First-principles data

| formula | space group | case | functional | result | measured |
|---|---|---|---|---|---|
| NPtTi3 | P4/mbm, #127 | - | r2SCAN+rVV10 | density 8.68 g/cm³; signed distance to the hull of all other phases (positive above) 11 meV/atom; cohesive energy per atom 6.51 eV atom⁻¹; electronic density of states at the Fermi level N(EF) 0.51 per eV per atom | - |
| K2O8PbW2 | R-3m, #166 | - | r2SCAN+rVV10 | density 6.09 g/cm³; signed distance to the hull of all other phases (positive above) 13 meV/atom; cohesive energy per atom 5.67 eV atom⁻¹ | - |
| BeLiN | Pnma, #62 | - | r2SCAN+rVV10 | density 1.92 g/cm³; cohesive energy per atom 4.39 eV atom⁻¹ | - |
| HfGeTe | P4/nmm | - | r2SCAN+rVV10 | density 9.91 g/cm³; signed distance to the hull of all other phases (positive above) 14 meV/atom; cohesive energy per atom 5.18 eV atom⁻¹; electronic density of states at the Fermi level N(EF) 0.12 per eV per atom | density 9.88 g/cm³ (tetragonal, X-ray density) |
| BiCsPd5S2 | I4mm, #107 | - | r2SCAN+rVV10 | density 8.51 g/cm³; signed distance to the hull of all other phases (positive above) 109 meV/atom; cohesive energy per atom 3.98 eV atom⁻¹; electronic density of states at the Fermi level N(EF) 0.78 per eV per atom | - |
| Cl4ORbTa | C2, #5 | - | r2SCAN+rVV10 | density 4.15 g/cm³; signed distance to the hull of all other phases (positive above) 13 meV/atom; cohesive energy per atom 4.66 eV atom⁻¹ | - |
| BrN4Rb | P4/mmm, #123 | - | r2SCAN+rVV10 | density 2.39 g/cm³; signed distance to the hull of all other phases (positive above) 62 meV/atom; cohesive energy per atom 4.21 eV atom⁻¹ | - |
| CeNPRu | P4/nmm, #129 | - | r2SCAN | density 7.25 g/cm³; signed distance to the hull of all other phases (positive above) -62 meV/atom; cohesive energy per atom 5.95 eV atom⁻¹; electronic density of states at the Fermi level N(EF) 0.35 per eV per atom | - |
| Li2MgPb | F-43m, #216 | - | r2SCAN | density 5.03 g/cm³; signed distance to the hull of all other phases (positive above) -28 meV/atom; cohesive energy per atom 2.26 eV atom⁻¹; electronic density of states at the Fermi level N(EF) 0.08 per eV per atom | - |
| N2Sr2Zn | I4/mmm, #139 | - | r2SCAN+rVV10 | density 4.76 g/cm³; signed distance to the hull of all other phases (positive above) -147 meV/atom; cohesive energy per atom 3.80 eV atom⁻¹ | - |
| TaO2(ClO2) | P21 | - | r2SCAN+rVV10 | density 6.09 g/cm³; signed distance to the hull of all other phases (positive above) 314 meV/atom; cohesive energy per atom 5.07 eV atom⁻¹ | - |
| LaLiSn | F-43m, #216 | - | r2SCAN | density 4.49 g/cm³; cohesive energy per atom 3.53 eV atom⁻¹ | - |
| BeBr5LiPd | Pm, #6 | - | r2SCAN+rVV10 | density 3.85 g/cm³; signed distance to the hull of all other phases (positive above) 74 meV/atom; cohesive energy per atom 3.11 eV atom⁻¹ | - |
| AgPbSr | P-6m2, #187 | - | r2SCAN | density 7.76 g/cm³; cohesive energy per atom 2.99 eV atom⁻¹; electronic density of states at the Fermi level N(EF) 0.25 per eV per atom | - |
| GaLaN2 | I-42d, #122 | - | r2SCAN | density 6.77 g/cm³; signed distance to the hull of all other phases (positive above) 146 meV/atom; cohesive energy per atom 5.05 eV atom⁻¹ | - |
| F6Tl2Zr | P-3m1, #164 | - | r2SCAN+rVV10 | density 6.79 g/cm³; signed distance to the hull of all other phases (positive above) 29 meV/atom; cohesive energy per atom 4.94 eV atom⁻¹ | - |
| B7Ru5 | P-6m2, #187 | - | r2SCAN | density 8.49 g/cm³; signed distance to the hull of all other phases (positive above) -2 meV/atom; cohesive energy per atom 6.59 eV atom⁻¹; electronic density of states at the Fermi level N(EF) 0.21 per eV per atom | - |
| orthorhombic nickel monosilicide | Pnma, #62 | - | r2SCAN | density 6.06 g/cm³; signed distance to the hull of all other phases (positive above) -28 meV/atom; cohesive energy per atom 5.14 eV atom⁻¹; electronic density of states at the Fermi level N(EF) 0.25 per eV per atom | density 5.86 g/cm³ (B31 (MnP type)) |
| AcGaSi | P-6m2, #187 | - | r2SCAN+rVV10 | density 7.42 g/cm³; signed distance to the hull of all other phases (positive above) 7 meV/atom; cohesive energy per atom 4.62 eV atom⁻¹; electronic density of states at the Fermi level N(EF) 0.27 per eV per atom | - |
| LaRhSi | P213, #198 | - | r2SCAN | density 6.86 g/cm³; signed distance to the hull of all other phases (positive above) -35 meV/atom; cohesive energy per atom 5.73 eV atom⁻¹; electronic density of states at the Fermi level N(EF) 0.31 per eV per atom | - |
| CuIn3PtSn | Pmm2, #25 | - | PBEsol | density 9.45 g/cm³; electronic density of states at the Fermi level N(EF) 0.32 per eV per atom | - |
| inverse perovskite GeOSr3 | Pnma, #62 | - | r2SCAN+rVV10 | density 4.59 g/cm³; signed distance to the hull of all other phases (positive above) -22 meV/atom; cohesive energy per atom 4.19 eV atom⁻¹ | - |
| CuNbTi2 | Fm-3m, #225 | - | r2SCAN | density 6.74 g/cm³; signed distance to the hull of all other phases (positive above) 127 meV/atom; cohesive energy per atom 4.88 eV atom⁻¹; electronic density of states at the Fermi level N(EF) 0.92 per eV per atom | - |
| B2CIr2Pu | I4/mmm, #139 | - | r2SCAN | density 14.56 g/cm³; signed distance to the hull of all other phases (positive above) 14 meV/atom; cohesive energy per atom 6.84 eV atom⁻¹; electronic density of states at the Fermi level N(EF) 0.65 per eV per atom | - |
| CaCl3Li | R3c, #161 | - | r2SCAN | density 2.18 g/cm³; signed distance to the hull of all other phases (positive above) 15 meV/atom; cohesive energy per atom 3.97 eV atom⁻¹ | - |
| CaY2S2F4 | I4mm | - | optB86b-vdW | density 4.16 g/cm³ | - |
| MgY | Fd-3m, #227 | - | r2SCAN | density 3.36 g/cm³; signed distance to the hull of all other phases (positive above) 220 meV/atom; cohesive energy per atom 2.81 eV atom⁻¹; electronic density of states at the Fermi level N(EF) 0.99 per eV per atom | - |
| CoCuGe2Mn | Pmma, #51 | - | r2SCAN | density 7.94 g/cm³; signed distance to the hull of all other phases (positive above) 61 meV/atom; cohesive energy per atom 4.01 eV atom⁻¹; electronic density of states at the Fermi level N(EF) 0.39 per eV per atom | - |
| ordered Zr0.5Ti0.5Al2 | R-3m, #166 | - | r2SCAN | density 4.08 g/cm³; cohesive energy per atom 4.61 eV atom⁻¹; electronic density of states at the Fermi level N(EF) 0.212 per eV per atom | - |
| InSn | R-3m, #166 | - | r2SCAN | density 7.21 g/cm³; signed distance to the hull of all other phases (positive above) 121 meV/atom; cohesive energy per atom 2.71 eV atom⁻¹; electronic density of states at the Fermi level N(EF) 0.49 per eV per atom | - |
| half-Heusler BiCePd | - | - | r2SCAN+rVV10 | density 9.51 g/cm³; signed distance to the hull of all other phases (positive above) -72 meV/atom; cohesive energy per atom 4.78 eV atom⁻¹ | - |
| CoF6LiNa2 | R-3, #148 | no spin | r2SCAN+U | density 3.56 g/cm³ | - |